Calculated properties

Crystal  Symmetry  System  Theory  Result
wurtzite InSb  -  -2% biaxial strain in the (0001) plane  TPSS  E(ε) − E(0) 8.254 meV per atom; avg. in-plane stress (+ = tension) -1.803 GPa
Ga₂Al₄PAs₅  P3m1, no. 156  +1.2% shear strain between [0001] and [1-100]  MACE-MPA-0 (machine-learned potential)  E(ε) − E(0) 0.296 meV per atom; shear stress 0.342 GPa